According to r²SCAN, an O atom (bonded to 2 Ga and 1 Zn; 2.78 Å from the defect) at an O vacancy holding one H (charge +1; as H on metal; the missing O was bonded to 2 Ga and 1 Zn; nearest metals Ga at 1.8 Å, Ga at 1.9 Å, Zn at 2.6 Å, Zn at 2.9 Å and Ga at 3.3 Å) in a-Ga-Zn-O (cation ratio Ga:Zn = 1:1) (remark: such values missed their lab check; a learned potential made the glass) has a NQCC C_Q for ¹⁷O of 3.99 MHz and an EFG tensor asymmetry of 0.56.

At the HSE06 on r²SCAN geometries level, an O atom (neighbours Ga at 1.95 Å (which has 4 O), In at 2.23 Å (6 O), In at 2.24 Å (5 O), In at 2.35 Å (6 O); 2.42 Å from the defect) at an O vacancy (charge 0; the missing O was bonded to 2 In and 1 Ga; nearest metals In at 1.9 Å, In at 2.1 Å, Ga at 2.2 Å, In at 3.6 Å and In at 3.6 Å) in a-In-Ga-O (cation ratio In:Ga = 2:1) (remark: such values missed their lab check; a learned potential made the glass; it may ionize in a larger cell) shows a NQCC C_Q for ¹⁷O of -2.46 MHz and an EFG tensor asymmetry of 0.84.

According to r²SCAN with semicore states, an O atom (bonded to 3 Ga at 1.82 to 1.94 Å) in non-crystalline In–Ga–Zn oxide with [In]:[Ga]:[Zn] = 1:4:1 (melt-quench model no. 5, without defects) (remark: such values missed their lab check; a learned potential made the glass) has a NQCC C_Q for ¹⁷O of 6.72 MHz.

According to r²SCAN, an O atom (bonded to 2 In and 1 Zn; 3.09 Å from the defect) at an O vacancy (charge 0; the missing O was bonded to 1 In and 2 Ga; nearest metals Ga at 1.7 Å, Ga at 1.8 Å, In at 2.6 Å, In at 3.2 Å and Zn at 3.5 Å) in non-crystalline In–Ga–Zn oxide with [In]:[Ga]:[Zn] = 2:3:1 (remark: such values missed their lab check; a learned potential made the glass) has a NQCC C_Q for ¹⁷O of 3.18 MHz and an EFG tensor asymmetry of 0.51.

At the LAK on r²SCAN geometries level, an O atom (bonded to 2 In and 2 Zn; 2.94 Å from the defect) at an O vacancy holding two H (charge 0; as two H on metals; the missing O was bonded to 3 In and 1 Zn; nearest metals In at 2.0 Å, In at 2.1 Å, In at 2.4 Å, Zn at 2.7 Å and In at 3.3 Å) in a-In-Zn-O (cation ratio In:Zn = 2:1) (remark: such values missed their lab check; a learned potential made the glass) shows a NQCC C_Q for ¹⁷O of -2.73 MHz.

At the r²SCAN level, an O atom (bonded to 1 In and 2 Ga; 2.55 Å from the defect) at interstitial H (charge -1; as H on metal; nearest metals Ga at 1.5 Å, Ga at 2.3 Å, Ga at 2.9 Å, Ga at 3.3 Å and In at 3.4 Å) in amorphous In-Ga oxide (In:Ga = 1:5) (remark: such values missed their lab check; a learned potential made the glass; usually not the lowest form at this charge) shows a NQCC C_Q for ¹⁷O of 4.90 MHz and an EFG tensor asymmetry of 0.41.

At the LAK on r²SCAN geometries level, an O atom (bonded to 3 In; 2.94 Å from the defect) at an O vacancy holding two H (charge 0; as two H on metals; the missing O was bonded to 3 In and 1 Ga; nearest metals Ga at 1.9 Å, In at 2.3 Å, In at 2.4 Å, In at 2.8 Å and Zn at 3.3 Å) in amorphous InGaZnO4 of low density (5.53 g/cm³) (remark: such values missed their lab check; a learned potential made the glass; includes a lasting rearrangement of the glass) shows a NQCC C_Q for ¹⁷O of 5.11 MHz.

At the HSE06 on r²SCAN geometries level, an O atom (bonded to 2 Ga and 1 Zn; 3.03 Å from the defect) at an O vacancy with one H 2.3 Å away (charge -1; as H on metal; the missing O was bonded to 2 Ga and 1 Zn; the metals nearest to the vacant site are Zn at 1.2 Å, Ga at 1.7 Å, Ga at 2.5 Å, Ga at 3.0 Å and Ga at 3.1 Å) in a-Ga-Zn-O (cation ratio Ga:Zn = 2:1) (remark: such values missed their lab check; a learned potential made the glass; metals trap two of the electrons) shows a NQCC C_Q for ¹⁷O of 5.74 MHz.

According to r²SCAN, an O atom (bonded to 1 Ga and 2 Zn; 2.56 Å from the defect) at interstitial H (charge +1; as a hydroxyl; nearest metals Zn at 2.6 Å, Zn at 2.6 Å, Zn at 2.7 Å, Zn at 3.1 Å and Ga at 3.4 Å) in a-Ga-Zn-O (cation ratio Ga:Zn = 1:5) (remark: such values missed their lab check; a learned potential made the glass; includes a lasting rearrangement of the glass) has a NQCC C_Q for ¹⁷O of -3.71 MHz and an EFG tensor asymmetry of 0.30.

According to LAK on r²SCAN geometries, an O atom (bonded to 3 In and 1 Ga at 1.92 to 2.43 Å) in non-crystalline In–Ga–Zn oxide with [In]:[Ga]:[Zn] = 3:2:1 (melt-quench model no. 7, without defects) (remark: such values missed their lab check; a learned potential made the glass) has a NQCC C_Q for ¹⁷O of -2.91 MHz.

At the LAK on r²SCAN geometries level, an O atom (bonded to 2 In and 2 Zn; 2.52 Å from the defect) at an O vacancy holding one H (charge +1; as H on metal; the missing O was bonded to 1 In and 3 Zn; nearest metals Zn at 1.9 Å, Zn at 2.0 Å, In at 2.3 Å, Zn at 2.6 Å and Zn at 3.4 Å) in a-In-Zn-O (cation ratio In:Zn = 1:2) (remark: such values missed their lab check; a learned potential made the glass) shows a NQCC C_Q for ¹⁷O of 1.95 MHz.

At the LAK on r²SCAN geometries level, an O atom (bonded to 2 Ga and 1 Zn; 2.97 Å from the defect) at an O vacancy (charge 0; the missing O was bonded to 3 Ga; nearest metals Ga at 1.6 Å, Ga at 1.7 Å, Ga at 2.3 Å, Ga at 3.2 Å and Ga at 3.3 Å) in amorphous Ga-Zn oxide (Ga:Zn = 5:1) (remark: such values missed their lab check; a learned potential made the glass; includes a lasting rearrangement of the glass) shows a NQCC C_Q for ¹⁷O of 4.80 MHz.

At the HSE06 on r²SCAN geometries level, an O atom (bonded to 1 In, 1 Ga and 1 Zn; 2.84 Å from the defect) at interstitial H (charge -1; as H on metal; nearest metals Ga at 1.7 Å, In at 2.1 Å, Zn at 3.5 Å, Ga at 3.6 Å and Ga at 3.8 Å) in non-crystalline In–Ga–Zn oxide with [In]:[Ga]:[Zn] = 1:2:1 (remark: such values missed their lab check; a learned potential made the glass; usually not the lowest form at this charge; includes a lasting rearrangement of the glass) shows a NQCC C_Q for ¹⁷O of 4.77 MHz.

At the r²SCAN with semicore states level, an O atom (bonded to 2 Ga and 1 Zn at 1.82 to 2.09 Å) in amorphous In-Ga-Zn oxide (In:Ga:Zn = 2:1:3) (defect-free, quenched sample 7) (remark: such values missed their lab check; a learned potential made the glass) shows a NQCC C_Q for ¹⁷O of 5.50 MHz.